Relaxed structures from a DFT study of Si on In's site at the P core of the perfect 60° dislocation in InP (F-43m)

They can include metastable forms and reference structures, such as a clean host or a free molecule. Learned potentials proposed many of the starting structures, and made any amorphous part.

The defect in the dipole's cell (In287P288Si, charge -1), relaxed in r2SCAN:
576
Lattice="19.6787 -20.5315 -0.9592 23.5939 20.5315 0.4259 0 0 16.707" pbc="T T T"
P 23.925 -3.858 -0.061
In 19.054 -2.978 -0.059
In 26.339 -3 -0.056
P 21.709 -7.265 0.127
P 29.085 -7.199 0.139
In 24.12 -6.421 0.091
P 16.705 -3.875 0.05
P 31.567 -3.569 0.094
P 21.53 -17.543 0.196
In 23.998 -16.697 0.169
P 24.149 -14.125 0.208
In 26.603 -13.314 0.197
P 26.651 -10.717 0.178
In 21.78 -9.827 0.199
In 29.075 -9.811 0.218
In 16.905 -6.418 0.213
In 31.512 -6.221 0.197
P 11.409 -0.607 0.182
In 16.808 -16.673 0.266
P 16.948 -14.116 0.337
In 19.347 -13.243 0.26
P 19.376 -10.685 0.263
In 14.619 -9.84 0.401
P 14.544 -7.306 0.416
In 34.188 -2.885 0.417
P 12.237 -10.694 0.535
In 12.024 -3.064 0.459
In 9.795 -6.555 0.628
P 42.149 -0.462 0.578
In 37.462 0.449 0.616
P 9.737 -4.048 0.747
P 34.994 -0.404 0.696
P 7.4 -7.324 0.761
P 38.002 2.971 0.77
In 5.353 -2.943 0.917
In 33.45 4.066 0.942
In 35.855 7.317 0.891
P 33.442 6.575 1.002
P 6.075 -0.46 1.092
In 8.583 0.427 1.127
In 1.337 0.455 1.082
P 31.095 3.179 1.074
In 31.015 10.691 1.105
P 9.255 2.906 1.199
In 28.663 7.353 1.177
P 28.62 9.877 1.207
In 11.834 3.634 1.307
P 11.791 6.265 1.268
P 26.315 6.423 1.305
In 14.206 7.222 1.331
P 14.214 9.831 1.263
P 21.489 9.815 1.344
In 16.648 10.681 1.33
In 23.884 10.695 1.307
P 16.723 13.263 1.331
P 23.945 13.251 1.344
In 26.336 14.152 1.293
In 26.454 3.877 1.36
P 19.129 6.392 1.389
In 21.531 7.255 1.374
In 19.166 14.102 1.369
P 19.398 16.664 1.438
P 26.538 16.698 1.385
In 21.85 17.553 1.438
P 14.933 -0.539 1.525
P 16.887 2.961 1.466
P 24.115 2.954 1.473
In 19.292 3.83 1.484
In 17.286 0.416 1.649
P 22.16 -0.472 1.727
P 29.318 -0.421 1.717
In 24.528 0.419 1.713
P 20.273 -3.856 2.049
In 22.661 -3.001 2.005
In 31.421 0.853 2.04
P 27.668 -3.809 2.067
In 15.486 -3.008 2.118
In 30.117 -2.903 2.124
P 25.374 -7.267 2.188
In 20.488 -6.409 2.21
In 27.795 -6.387 2.209
P 17.94 -17.564 2.344
In 20.364 -16.666 2.29
P 20.528 -14.106 2.34
In 22.952 -13.253 2.299
P 22.994 -10.685 2.285
P 30.28 -10.724 2.321
In 25.421 -9.846 2.261
P 18.102 -7.273 2.303
P 32.727 -7.16 2.309
In 15.805 -13.226 2.438
In 18.188 -9.823 2.357
P 15.801 -10.685 2.479
In 13.345 -6.465 2.513
In 35.197 -6.38 2.456
P 13.194 -3.94 2.518
P 35.39 -3.802 2.509
In 11.036 -9.878 2.632
In 37.9 -2.989 2.569
P 10.989 -7.363 2.693
P 38.565 -0.478 2.691
In 41.016 0.436 2.667
In 34.052 0.687 2.832
In 6.27 -6.446 2.871
In 8.741 -3.159 2.915
In 36.951 3.933 2.873
P 6.353 -3.914 2.996
P 34.559 3.171 3.01
P 37.01 6.464 2.965
In 32.259 7.378 3.106
P 2.464 -0.433 3.172
In 4.942 0.443 3.184
P 5.489 2.976 3.234
In 29.92 4.046 3.172
P 32.216 9.892 3.176
P 9.501 -0.721 3.255
In 7.99 3.792 3.276
P 8.115 6.371 3.276
P 29.871 6.556 3.25
In 10.576 7.193 3.34
In 27.442 10.723 3.308
In 13.008 10.752 3.337
P 13.16 2.851 3.416
P 15.465 6.373 3.434
In 25.118 7.281 3.398
P 17.866 9.814 3.423
P 25.066 9.83 3.389
In 20.284 10.672 3.433
P 27.471 13.259 3.369
In 22.774 14.118 3.44
In 13.564 0.279 3.491
P 27.648 3.01 3.452
In 15.577 3.792 3.517
P 22.742 6.392 3.465
In 17.887 7.24 3.467
P 20.36 13.237 3.453
P 23.006 16.674 3.515
In 25.426 17.588 3.483
P 20.531 2.962 3.589
In 22.909 3.838 3.551
P 18.542 -0.459 3.778
P 25.756 -0.479 3.835
In 20.921 0.418 3.784
In 28.075 0.495 3.768
P 23.924 -3.864 4.116
In 19.042 -2.979 4.116
In 26.337 -3.002 4.121
P 16.692 -3.875 4.227
P 21.709 -7.27 4.304
P 29.088 -7.193 4.316
In 24.121 -6.429 4.269
P 31.572 -3.566 4.271
P 21.519 -17.538 4.377
In 16.814 -16.672 4.444
In 23.977 -16.671 4.364
P 24.144 -14.104 4.394
In 26.588 -13.267 4.401
In 19.352 -13.244 4.437
P 19.378 -10.686 4.441
P 26.646 -10.683 4.368
In 21.784 -9.833 4.377
In 29.08 -9.804 4.397
In 16.897 -6.416 4.39
In 31.515 -6.219 4.374
P 11.391 -0.625 4.397
P 16.952 -14.115 4.516
In 14.613 -9.833 4.577
P 14.533 -7.3 4.591
In 12.041 -3.072 4.637
In 34.195 -2.888 4.591
P 12.229 -10.684 4.707
In 9.81 -6.604 4.818
P 42.137 -0.46 4.75
In 37.478 0.447 4.789
P 7.402 -7.334 4.938
P 35.015 -0.411 4.871
P 38.008 2.971 4.946
P 9.783 -4.115 4.972
In 5.335 -2.936 5.101
In 33.448 4.07 5.12
In 35.851 7.326 5.065
P 31.092 3.185 5.25
P 33.441 6.578 5.179
P 6.035 -0.456 5.302
In 8.559 0.39 5.332
In 1.317 0.462 5.258
In 31.011 10.682 5.281
P 9.221 2.894 5.364
P 11.782 6.259 5.44
In 28.662 7.348 5.353
P 14.211 9.827 5.439
P 28.617 9.872 5.384
In 11.797 3.621 5.467
In 26.455 3.876 5.536
P 26.314 6.421 5.482
In 14.198 7.217 5.504
In 21.527 7.252 5.549
P 21.487 9.813 5.521
In 16.646 10.68 5.505
In 23.882 10.694 5.484
P 23.943 13.25 5.521
P 16.722 13.262 5.507
In 19.165 14.102 5.544
In 26.334 14.149 5.471
P 16.873 2.956 5.632
P 24.116 2.952 5.649
P 19.125 6.388 5.564
P 19.398 16.664 5.611
P 26.53 16.697 5.565
In 21.851 17.552 5.608
P 14.907 -0.544 5.691
In 19.28 3.825 5.656
In 17.26 0.409 5.821
P 22.161 -0.473 5.905
P 29.315 -0.423 5.891
In 24.528 0.417 5.892
P 20.268 -3.857 6.223
P 27.668 -3.81 6.243
In 22.657 -3.003 6.179
In 31.425 0.848 6.182
In 15.484 -2.998 6.299
In 30.116 -2.904 6.299
P 25.374 -7.268 6.373
In 20.484 -6.409 6.385
In 27.794 -6.388 6.389
P 17.94 -17.565 6.524
In 20.364 -16.667 6.478
P 20.529 -14.107 6.521
In 22.952 -13.253 6.492
P 22.994 -10.685 6.469
P 30.28 -10.727 6.499
In 18.185 -9.82 6.533
In 25.421 -9.846 6.46
P 18.097 -7.271 6.48
P 32.727 -7.162 6.486
In 15.803 -13.221 6.614
In 35.197 -6.38 6.633
P 15.796 -10.678 6.657
In 13.344 -6.464 6.697
P 13.196 -3.941 6.712
P 35.388 -3.802 6.688
In 37.899 -2.989 6.744
In 11.038 -9.889 6.82
In 41.015 0.435 6.849
P 10.995 -7.376 6.897
P 38.563 -0.478 6.873
In 6.271 -6.448 7.042
In 34.052 0.683 6.993
In 36.95 3.933 7.046
In 8.749 -3.166 7.091
P 37.009 6.464 7.136
P 6.358 -3.916 7.166
P 34.559 3.169 7.184
In 32.258 7.375 7.284
P 2.425 -0.432 7.352
In 4.883 0.457 7.371
P 5.478 2.98 7.415
In 7.983 3.795 7.437
In 29.92 4.042 7.353
P 29.871 6.552 7.428
P 32.216 9.889 7.353
P 9.492 -0.724 7.477
P 8.112 6.372 7.458
In 10.575 7.189 7.513
In 27.441 10.722 7.484
In 13.007 10.75 7.511
P 27.47 13.259 7.546
P 13.153 2.85 7.575
P 27.648 3.01 7.629
P 15.462 6.37 7.607
P 22.741 6.392 7.639
In 17.885 7.238 7.642
In 25.117 7.28 7.573
P 17.864 9.812 7.599
P 25.066 9.829 7.565
In 20.282 10.67 7.61
P 20.356 13.235 7.629
In 22.769 14.116 7.617
In 13.528 0.276 7.651
In 15.572 3.789 7.685
In 22.909 3.837 7.724
P 22.995 16.672 7.69
In 25.411 17.586 7.663
P 20.53 2.961 7.759
P 18.537 -0.461 7.947
In 28.083 0.496 7.945
P 25.762 -0.477 8.012
In 20.917 0.418 7.958
P 23.924 -3.859 8.291
In 19.044 -2.979 8.293
In 26.338 -3.001 8.297
In 24.118 -6.422 8.446
P 16.691 -3.868 8.409
P 31.568 -3.57 8.448
P 21.708 -7.266 8.479
P 29.086 -7.202 8.494
P 21.523 -17.542 8.563
In 16.81 -16.674 8.621
In 23.99 -16.692 8.566
P 24.147 -14.122 8.584
In 26.601 -13.314 8.61
In 19.347 -13.244 8.615
P 19.375 -10.686 8.615
P 26.651 -10.717 8.559
In 21.78 -9.828 8.554
In 29.076 -9.814 8.576
In 16.897 -6.41 8.569
In 31.512 -6.223 8.551
P 11.374 -0.605 8.634
P 16.948 -14.117 8.69
In 14.614 -9.825 8.759
P 14.532 -7.287 8.78
In 12.031 -3.053 8.815
In 34.189 -2.885 8.769
P 12.238 -10.697 8.887
P 42.133 -0.463 8.932
In 9.8 -6.585 9.004
P 34.997 -0.404 9.049
In 37.466 0.448 8.967
P 7.399 -7.332 9.115
P 38.003 2.971 9.122
P 9.767 -4.085 9.18
In 35.856 7.314 9.242
In 5.328 -2.952 9.269
In 33.451 4.066 9.296
P 31.096 3.178 9.428
P 33.442 6.575 9.356
P 5.96 -0.455 9.482
In 8.431 0.414 9.471
In 1.311 0.461 9.454
P 9.225 2.873 9.519
In 28.662 7.35 9.528
In 31.014 10.683 9.457
In 11.806 3.614 9.628
P 11.784 6.251 9.615
P 14.211 9.826 9.614
P 28.618 9.874 9.559
In 26.329 14.148 9.646
In 26.453 3.876 9.712
P 19.127 6.389 9.738
P 26.314 6.422 9.657
In 14.2 7.217 9.677
In 21.529 7.252 9.725
P 21.486 9.813 9.697
In 16.646 10.679 9.681
In 23.881 10.693 9.66
P 23.939 13.248 9.697
P 16.72 13.261 9.683
In 19.163 14.1 9.72
P 26.518 16.694 9.74
P 16.883 2.958 9.799
P 24.114 2.953 9.824
In 19.289 3.827 9.828
P 19.392 16.662 9.787
In 21.842 17.551 9.785
P 14.902 -0.534 9.87
In 17.269 0.409 9.992
P 22.161 -0.471 10.078
P 29.319 -0.422 10.07
In 24.529 0.419 10.065
P 20.273 -3.856 10.397
P 27.669 -3.81 10.42
In 22.661 -3 10.355
In 31.422 0.852 10.391
P 25.373 -7.265 10.546
In 15.496 -2.986 10.484
In 30.117 -2.905 10.477
P 22.991 -10.683 10.644
In 25.418 -9.842 10.629
In 20.488 -6.408 10.562
In 27.795 -6.388 10.564
P 17.937 -17.567 10.7
In 20.361 -16.669 10.658
P 20.523 -14.108 10.698
In 22.944 -13.25 10.665
P 30.278 -10.74 10.677
In 18.188 -9.822 10.708
P 18.103 -7.273 10.652
P 32.725 -7.166 10.663
In 15.803 -13.227 10.789
P 15.801 -10.684 10.829
In 35.195 -6.382 10.809
In 13.342 -6.44 10.883
P 13.193 -3.898 10.9
P 35.389 -3.804 10.862
In 37.9 -2.99 10.922
In 11.045 -9.897 10.991
P 38.562 -0.479 11.047
In 41.012 0.433 11.028
P 11.004 -7.382 11.061
In 6.259 -6.455 11.217
In 34.054 0.686 11.185
In 36.951 3.931 11.226
In 8.67 -3.195 11.296
P 37.009 6.461 11.317
P 6.289 -3.927 11.365
P 34.559 3.171 11.364
P 2.428 -0.442 11.534
In 29.92 4.046 11.525
In 32.259 7.378 11.46
P 32.218 9.892 11.53
P 5.493 2.929 11.61
In 8.01 3.668 11.629
P 29.871 6.557 11.603
P 9.346 -0.651 11.713
In 4.923 0.383 11.656
P 8.133 6.279 11.666
In 10.574 7.172 11.69
P 25.063 9.826 11.742
In 13.006 10.744 11.688
In 27.439 10.716 11.66
P 27.461 13.25 11.722
P 13.197 2.915 11.758
P 27.648 3.011 11.805
P 15.477 6.393 11.783
P 22.741 6.391 11.816
In 17.9 7.25 11.818
In 25.117 7.278 11.75
P 17.868 9.821 11.776
In 20.286 10.674 11.786
P 20.354 13.237 11.806
In 22.767 14.115 11.793
In 25.396 17.588 11.839
In 13.714 0.407 11.886
P 20.53 2.963 11.937
In 15.628 3.824 11.86
In 22.91 3.837 11.902
P 22.984 16.67 11.866
P 18.544 -0.46 12.121
In 20.924 0.421 12.133
In 28.076 0.496 12.12
P 25.757 -0.477 12.187
P 23.924 -3.859 12.468
In 19.057 -2.977 12.469
In 26.339 -3 12.473
In 24.119 -6.421 12.622
P 16.708 -3.877 12.576
P 31.572 -3.57 12.625
P 11.393 -0.587 12.564
P 21.526 -17.547 12.736
In 23.991 -16.683 12.726
P 26.649 -10.709 12.721
In 21.779 -9.828 12.73
In 29.077 -9.814 12.75
P 21.708 -7.266 12.656
P 29.087 -7.201 12.67
In 16.907 -6.42 12.743
In 31.514 -6.223 12.728
In 16.81 -16.675 12.798
P 24.143 -14.115 12.751
In 26.595 -13.3 12.757
In 19.346 -13.244 12.791
P 19.375 -10.686 12.792
P 16.948 -14.118 12.867
In 14.616 -9.836 12.928
P 14.542 -7.3 12.942
In 34.195 -2.89 12.946
In 12.034 -3.107 13.04
P 12.236 -10.693 13.067
P 42.132 -0.462 13.113
In 37.476 0.444 13.146
In 9.81 -6.621 13.167
P 35.013 -0.413 13.226
P 7.399 -7.327 13.29
P 9.774 -4.112 13.318
P 38.004 2.969 13.3
In 35.854 7.317 13.421
In 5.239 -2.892 13.456
In 33.447 4.07 13.474
P 33.44 6.578 13.533
P 6.189 -0.561 13.612
In 1.317 0.449 13.634
P 31.09 3.186 13.604
In 31.013 10.686 13.634
Si 9.675 0.408 13.674
P 9.423 2.697 13.709
In 28.663 7.35 13.707
P 28.619 9.874 13.737
P 11.805 6.281 13.799
P 26.315 6.423 13.835
P 14.216 9.835 13.794
In 23.879 10.687 13.838
In 26.32 14.132 13.824
In 11.918 3.677 13.852
In 26.455 3.878 13.889
P 19.128 6.391 13.917
In 14.224 7.231 13.862
In 21.53 7.251 13.903
P 21.484 9.81 13.874
In 16.651 10.685 13.86
P 23.931 13.24 13.874
P 16.722 13.266 13.861
In 19.165 14.104 13.899
P 26.478 16.67 13.917
P 16.888 2.962 13.987
P 24.115 2.955 14.002
In 19.295 3.829 14.01
P 19.394 16.665 13.967
In 21.847 17.552 13.968
P 14.922 -0.534 14.06
P 29.314 -0.423 14.244
In 17.291 0.416 14.172
In 24.531 0.42 14.244
P 22.163 -0.47 14.256
In 22.663 -2.998 14.533
In 31.423 0.849 14.537
P 20.276 -3.855 14.577
P 27.668 -3.81 14.596
In 15.51 -3.01 14.646
P 25.373 -7.265 14.721
In 20.49 -6.408 14.739
In 27.794 -6.388 14.74
In 30.116 -2.904 14.652
In 20.361 -16.668 14.826
In 22.944 -13.249 14.837
P 22.991 -10.682 14.818
In 25.418 -9.842 14.8
P 18.105 -7.274 14.831
P 32.726 -7.164 14.841
P 17.937 -17.566 14.877
P 20.523 -14.107 14.873
P 30.279 -10.734 14.852
In 18.188 -9.824 14.885
In 15.803 -13.226 14.966
P 15.801 -10.684 15.005
In 13.354 -6.478 15.047
In 35.196 -6.381 14.988
P 35.388 -3.803 15.044
P 13.223 -3.944 15.082
In 37.9 -2.989 15.102
In 11.041 -9.89 15.173
P 11.001 -7.374 15.245
P 38.561 -0.478 15.231
In 41.012 0.433 15.209
In 34.049 0.683 15.347
In 6.268 -6.442 15.398
In 8.688 -3.122 15.373
In 36.948 3.93 15.402
P 6.317 -3.912 15.494
P 34.557 3.168 15.538
P 37.009 6.461 15.494
In 4.989 0.364 15.624
In 32.259 7.379 15.638
P 9.549 -0.654 15.678
P 2.47 -0.446 15.705
P 5.506 2.922 15.747
In 29.92 4.044 15.707
P 32.216 9.894 15.708
In 8.019 3.672 15.785
P 8.137 6.283 15.776
P 29.871 6.556 15.783
In 27.442 10.721 15.838
In 10.576 7.181 15.874
In 25.119 7.28 15.928
P 25.067 9.829 15.919
In 13.007 10.747 15.868
P 27.47 13.257 15.898
P 13.201 2.863 15.965
P 27.647 3.011 15.983
P 15.476 6.38 15.968
P 22.742 6.393 15.995
In 17.896 7.246 15.999
P 17.867 9.818 15.954
In 20.286 10.673 15.964
P 20.356 13.237 15.984
In 22.77 14.116 15.972
In 25.406 17.589 16.022
In 13.623 0.301 16.066
P 20.532 2.964 16.119
In 15.614 3.804 16.055
In 22.911 3.838 16.08
P 22.992 16.671 16.05
P 18.544 -0.459 16.304
In 20.925 0.421 16.311
In 28.082 0.498 16.299
P 25.762 -0.476 16.366
